Simulation summary

## Na₆W₆O₁₉(SeO₃)₂ (C2, monoclinic)
DFT (r2SCAN) results
me* (DOS): 8.6 m_0
effective density of states at the conduction band edge at 300 K: 6.3e+20 per cm³
energy offset of the second conduction band from the first: 0.11 eV
valence-band hole effective mass: 40 m_0
density of states effective mass of holes: 15 m_0
300 K effective density of valence-band states NV: 1.5e+21 per cm³

## Y4IrSi3 (Pmm2)
DFT (r2SCAN) results
unscreened plasma frequency: 2.69 eV
root mean square (RMS) electron velocity on the Fermi surface: 3.17 ×10⁵ m/s
ρ0 × λ: 23.6 ×10⁻¹⁶ Ω m²
lowest plasma frequency ωp: 1.78 eV
maximum plasma energy ħω_p: 3.72 eV
figure of merit ρλ along the optimal transport axis: 13.2 ×10⁻¹⁶ Ω m²

## Fr₆Co₂O₅ (Cm, monoclinic)
r²SCAN+U+rVV10 results
me* (DOS): 0.34 m_0
effective density of states at the conduction band edge at 300 K: 4.9e+18 per cm³
energy of the next same-spin conduction band above the lowest conduction band: 0.82 eV
density of states effective mass of holes: 16 m_0
300 K effective density of valence-band states NV: 1.6e+21 per cm³
E(VB) − E(VB−1) in the spin channel of the valence-band maximum: 0.00 eV

## La₅RuIr₂ (Cm, monoclinic)
DFT (r2SCAN) results
5d-projected electron count per La site in the occupied bands: 2.0
mean energy of the filled lanthanum 5d states measured from the Fermi level: -2.12 eV
4f-projected electron count per La site in the occupied bands: 0.2
mean energy of the filled lanthanum 4f states measured from the Fermi level: -1.96 eV
4d-projected electron count per Ru site in the occupied bands: 7.4
mean energy of the filled ruthenium 4d states measured from the Fermi level: -2.01 eV